Calculated properties

| formula | symmetry | case | functional | remark | result |
|---|---|---|---|---|---|
| MoF6 precursor or reactant on an unpassivated β-Mo2N(001) surface | - | adsorbed without dissociation, 0.69/nm² | r2SCAN+rVV10 | partly dissociated, with a bond stretched by over 18%; the surface is metastable, as it has a lower form | shortest interfacial Mo–Mo bond (adsorbate–surface) 2.60 angstrom; minimum Mo-N distance between adsorbate Mo and surface N 2.13 angstrom; minimum F-Mo distance between adsorbate F and surface Mo 2.08 angstrom; largest-magnitude change in Mo-F bond length on adsorption (signed) 0.352 angstrom |
| wz-AlN:Mg,Hf with 16.7% Mg and 16.7% Hf as percentages of all cation sites | - | (0001) film, -3% biaxial strain, one Al32Mg8Hf8N48 SQS | DFT-r2SCAN | the same calculation in r2SCAN+rVV10 missed its lab check | electromechanical coupling coefficient k_t² 6.5 % |
| polar orthorhombic (Pca21) Hf0.5Zr0.5O2 with Mg on 3.12% of the cation sites and compensating vacancies on 1.56% of the O sites | - | (111) film at -1% biaxial strain, one quasi-random Zr16Hf15MgO63 cell, single domain, axis 1 the long one and 3 along the polarization as counted from fluorite | DFT-PBEsol | not checked against measurements | elastic stiffness coefficient c11 (Voigt notation) 383 GPa; elastic stiffness coefficient c22 (Voigt notation) 383 GPa; elastic stiffness coefficient c33 (Voigt notation) 377 GPa; elastic stiffness coefficient c23 (Voigt notation) 131 GPa; elastic stiffness coefficient c13 (Voigt notation) 124 GPa; elastic stiffness coefficient c12 (Voigt notation) 155 GPa |
| gas-phase ligand exchange between RhCl(CO)2 and Al(N(CH3)2)3 to form Rh(N(CH3)2)(CO)2 and Al(N(CH3)2)2Cl | - | - | collision-limit rate theory on r2SCAN-D4//ωB97X-D3(BJ) | not checked against measurements; no saddle was found, and the real rate may be far lower; the pair may be trapped as a complex | base-10 logarithm of an upper limit to the limiting high-pressure rate constant k∞ in cm³ molecule⁻¹ s⁻¹ at 100 °C -9.6; base-10 logarithm of an upper limit to the limiting high-pressure rate constant k∞ in cm³ molecule⁻¹ s⁻¹ at 200 °C -9.6; base-10 logarithm of an upper limit to the limiting high-pressure rate constant k∞ in cm³ molecule⁻¹ s⁻¹ at 300 °C -9.5; base-10 logarithm of an upper limit to the limiting high-pressure rate constant k∞ in cm³ molecule⁻¹ s⁻¹ at 400 °C -9.5 |
| junction of two fcc Cu(111) electrodes with 3 H atoms per nm² between them | - | stacking from bottom to top, close-packed rows parallel, leads aligned | DFT-PBEsol | the same calculation in r2SCAN missed its lab check; an idealized interface | work of separation along the weakest cleavage plane 2.96 J/m^2 |
| a-SiO2 with a surface OH coverage of 4.1 per nm² | - | reaction O-H* + Ru(acac)2(CO)2 → O-Ru(acac)(CO)2* + Hacac (Ru(acac)2(CO)2 = bis(acetylacetonato)dicarbonylruthenium) at a full inhibitor layer of bis(dimethylamino)dimethylsilane (bound by SiMe2(NMe2)2 + H* → SiC4H12N* + C2H7N; 2.1 per nm²), less one molecule per cell,, surface cell area 1.45 nm² | r2SCAN+rVV10 | not checked against measurements; one patch of a glass that a learned potential made; the reference layer relaxed to a lower form; the slab has a lower form | energy of the transition state with respect to the separated reactants 0.74 eV; energy barrier with respect to the adsorbed state 1.82 eV; shift of the transition-state energy by the inhibitor, inhibited less uninhibited surface, each at its best site 0.95 eV; final-state energy with products adsorbed, relative to reactants at infinite separation -0.02 eV; overall reaction energy, separated reactants to separated products 0.93 eV |
| reaction N(CH3)2* + HI* → HN(CH3)2* + I* on Mo(110) | - | - | harmonic transition-state theory on RPBE//rev-vdW-DF2 | probably too high; no saddle, as the path falls straight to the products | log10 of the forward rate constant in s⁻¹ at 200 °C, per site at unit coverages 5.3; log10 of the forward rate constant in s⁻¹ at 300 °C, per site at unit coverages 6.7; log10 of the forward rate constant in s⁻¹ at 400 °C, per site at unit coverages 7.8; base-10 logarithm of the per-site reverse rate constant in s⁻¹ at 300 °C and unit coverages -8.1 |
| Hf2 Pd1 | I4/mmm | r²SCAN geometry | LAK | - | average Fermi velocity 5.60 ×10⁵ m/s |
| pristine Ir(111) surface | - | etch step HF(g) → F (on 1 Ir) + H (on 1 Ir) (HF breaking its H-F bond), 1.02 nm² supercell | rev-vdW-DF2//r2SCAN+rVV10 | not checked against measurements | adsorption energy before reaction (negative if bound) -0.13 eV; energy of the product relative to the separated reactants -0.12 eV |
| amorphous In-Ga-Zn oxide (In:Ga:Zn = 2:2:1) | - | O atom (bonded to 3 In; 3.93 Å from the defect) at interstitial H (charge -1; as H on metal; nearest metals Ga at 1.8 Å, In at 1.9 Å, Ga at 2.8 Å, In at 3.1 Å and In at 3.3 Å) | DFT-r2SCAN | not checked against measurements; a learned potential made the glass; usually not the lowest form at this charge; without the cell's charged background, about 0.2 eV higher per unit of positive charge; with the core hole its sign may differ | O 1s BE shift (initial state only) vs. mean O BE of the defect-free film -0.51 eV; initial-state O 1s core-level shift (CLS) from the same atom's binding energy in the pristine structure -0.06 eV |
| neutral Na atom interacting with a neutral Cs atom in vacuum | - | lowest electronic state found, head-on collision, vs. center-of-mass energy | scalar-relativistic r2SCAN | not checked against measurements | classical turning point at 1000 eV 0.525 angstrom |
| ZrO2 (Pca2₁) | - | (001)-oriented film, +3% biaxial strain | r2SCAN+rVV10 | - | volumetric mass density 5.782 g cm⁻³; effective polar phonon frequency 275 cm⁻¹ |